Simulation summary

Calculations on an O atom (neighbours Zn at 1.90 Å (which has 4 O), Zn at 2.05 Å (4 O), In at 2.14 Å (6 O); 2.98 Å from the defect) at an O vacancy (charge +2; the missing O was bonded to 1 In, 1 Ga and 1 Zn; nearest metals Zn at 2.3 Å, Ga at 2.7 Å, In at 3.0 Å, In at 3.1 Å and Ga at 3.4 Å) in amorphous In-Ga-Zn-O (In:Ga:Zn = 2:1:2) with LAK with a full core hole on r2SCAN geometries (remark: such values missed their lab check; a learned potential made the glass) yield a shift of the onset of the O K-edge absorption (relative to the same atom without the defect) of -0.04 eV and a shift of the centroid of the O K-edge absorption (relative to the same atom without the defect) of 0.04 eV.
With ωB97M-V/SMD//B3LYP-D4, we obtain for Si-Si bond cleavage in Si(SiH3)2(OH)-SiH3 (a cluster model of silicon) by HF2⁻ in aqueous solution (1 M etchant, 3 more waters treated explicitly, associative channel) (remark: this method missed its lab check; rough, as its top isn't a saddle) a gas-phase electronic part of the Gibbs energy barrier at 25 °C of -46.1 kJ/mol, a continuum solvation part of the Gibbs energy barrier at 25 °C of 60.8 kJ/mol, a zero-point part of the Gibbs energy barrier at 25 °C of 5.6 kJ/mol, a thermal enthalpy part of the Gibbs energy barrier at 25 °C of -0.6 kJ/mol and an entropic (-TΔS) part of the Gibbs energy barrier at 25 °C of 54.7 kJ/mol.
With rev-vdW-DF2, we obtain for *N2H4 + *F → *NH2NH + *HF on Ir(211) (remark: not checked against measurements) a reaction energy (each species adsorbed separately) of 0.32 eV.
Calculations on the band of the O-H stretch of hydrogen-bonded OH bonded to In and Zn (one mode per cell) on amorphous InGaZnO4 with 6.9 OH/nm² (1.2 nm² supercell) with rev-vdW-DF2 (remark: one small patch, and a learned potential made the glass) yield a mean length of the stretching bonds of 0.983 Å.
With rev-vdW-DF2, we obtain for an ordered monolayer of the carboxylic acid C19H38O2 (R-COOH → RCOO* + ½ H2, R = octadecyl) on clean Ag(111) (grafting density 5.56 molecules/nm², 2 per simulation cell) (remark: this kind of calculation missed its lab check; such changes were mostly too negative) a change in work function on coating of -0.33 eV.
Calculations on the gas-phase dissociative ionization e⁻ + CF3I → CF2I + F⁺ + 2 e⁻ with r2SCAN-D4//ωB97X-D3(BJ) yield a thermochemical threshold energy at 0 K of 22.50 eV.
With r2SCAN, we obtain for oxygen vacancy (V_O) close to the interface between amorphous HfO2 and amorphous InGaZn4O7 (0.6 Å into the amorphous InGaZn4O7 from interface 1, total charge 0, reaction: the O vacancy + H2 → 2 H on its cations) (remark: one path at one site in one model; the H2 is bound to the site; the reactants have a lower arrangement; the products have a lower arrangement; only H's modes are counted, with one too many at the saddle; not checked against measurements) a zero-point correction to the forward barrier (with hydrogen) of -0.079 eV, a zero-point correction to the forward barrier (with deuterium) of -0.056 eV, a zero-point correction to the reverse barrier (with hydrogen) of -0.054 eV, a zero-point correction to the reverse barrier (with deuterium) of -0.038 eV, a zero-point correction to the reaction energy (with hydrogen) of -0.025 eV and a zero-point correction to the reaction energy (with deuterium) of -0.018 eV.
With r2SCAN on HSE06 geometries, we obtain for interstitial Ti in wurtzite GaN (P63mc) (charge +1, spin 3/2, about C3v symmetry, nucleus: Ga with 4 N at 1.84 to 2.05 Å and 1 Ti at 2.34 Å, 2.34 Å from the atom with the most spin, mean of 3 alike) (remark: the ground state is unsure; the isotropic part lacks core polarization; in a test radical the isotropic part was over 25% off the all-electron value) an isotropic ⁶⁹Ga hyperfine coupling a of 67.2 MHz and an axial ⁶⁹Ga hyperfine coupling b (A∥ = a + 2b) of 6.37 MHz.
With r2SCAN, we obtain for an O atom (bonded to 4 In; 2.77 Å from the defect) at interstitial H (charge -1; as a hydroxyl; nearest metals In at 2.5 Å, In at 2.5 Å, In at 2.8 Å, In at 3.0 Å and In at 3.1 Å) in amorphous In-Ga mixed oxide with a molar In-to-Ga ratio of 3:1 (remark: not checked against measurements; a learned potential made the glass; it may ionize in a larger cell; metals trap two of the electrons, and in HSE06 such forms are almost never as stable as charge +1; includes a lasting rearrangement of the glass; without the cell's charged background, about 0.2 eV higher per unit of positive charge; with the core hole its sign may differ) an initial-state O 1s binding-energy shift (relative to its element's mean in the defect-free film) of 0.09 eV and an initial-state O 1s binding-energy shift (relative to the same atom without the defect) of 0.27 eV.
Calculations on the O adatom on acetylacetonate-covered Rh(111) (1.9 ligands nm⁻²) (1.57 nm² cell, acac: acetylacetonate) with r2SCAN+rVV10//rev-vdW-DF2 (remark: the same calculation in rev-vdW-DF2 missed its lab check on clean surfaces; the slab's lower magnetic state isn't used; the clean surface's cell may differ in width) yield a change in adsorption energy from the clean surface (positive if weaker) of 0.06 eV.
Calculations on O at the asymmetric 52.2° grain boundary (3 -4 0)/(2 -11 10) (Σ75) in fcc Cu (lowest arrangement found, 2.09 solute atoms per nm²) with RPBE (remark: not checked against measurements; the solute changed the boundary's structure) yield a segregation energy from its most stable site in bulk Cu (negative if bound) (mean per solute atom) of -1.09 eV.
Calculations on cyclo[CH(Si)CHCHCHCH] adsorbed on Si-terminated PtSi(011) (axes b < a < c) with rev-vdW-DF2 yield a shortest bond from adsorbate Si to surface Pt of 2.48 Å, a shortest bond from adsorbate Si to surface Si of 2.62 Å, a shortest bond from adsorbate C to surface Si of 1.97 Å, a Si-C bond length within the adsorbate of 1.96 Å and a longest C-C bond length within the adsorbate of 1.57 Å.
With r2SCAN+rVV10 with HSE06 band edges, we obtain for interstitial B in 2H-WS2 (P63/mmc) (with the pure elements as reservoirs) (remark: a lower state may be missing; not checked against measurements) a formation energy with Fermi level in mid gap of 3.52 eV and a most stable charge with Fermi level in mid gap of -1 e.
Calculations on gaseous ZrCl3(NSi2H6)⁻ (doublet, anion of: trichloro(disilylamido)zirconium) with ωB97X-D3(BJ) yield a zero-point energy of 1.628 eV.
Calculations on the reaction Mo(NtBu)2(NMe2)2 → C12H29MoN4* + H* (by C-H scission; Mo(NtBu)2(NMe2)2 = bis(tert-butylimido)bis(dimethylamido)molybdenum) on clean Pt(111) (in-plane cell area 1.07 nm², pressure of the gas 10 Pa) with transition-state theory on r2SCAN+rVV10 (remark: this method missed its lab check on sticking probabilities; its electronic state is in doubt; with estimated vibrations) yield a log10 of the net rate per site in s⁻¹, ignoring competing reactions (150 °C) of 4.1, a log10 of the net rate per site in s⁻¹, ignoring competing reactions (250 °C) of 4.1, a log10 of the net rate per site in s⁻¹, ignoring competing reactions (350 °C) of 4.1 and a log10 of the net rate per site in s⁻¹, ignoring competing reactions (450 °C) of 4.0.
Calculations on a tetragonal P4mm PbTiO3(001) ferroelectric capacitor with Pd(001) electrodes under short-circuit boundary conditions (16 cation planes thick, ending in TiO2 below and PbO above, fcc Pd strained to fit the film, abrupt single-domain model, polarized away from the top interface) with RPBE on r2SCAN+rVV10 geometries (remark: the same calculation in HSE06 missed its lab check; carriers spilled into the film in r2SCAN+rVV10, so barriers and fields reflect a pinned band edge, not the interface) yield an electron barrier (interface that the polarization points away from) of 1.26 eV, an electron barrier (interface that the polarization points toward) of -0.10 eV, a hole barrier (interface that the polarization points away from) of 0.42 eV and a hole barrier (interface that the polarization points toward) of 1.77 eV.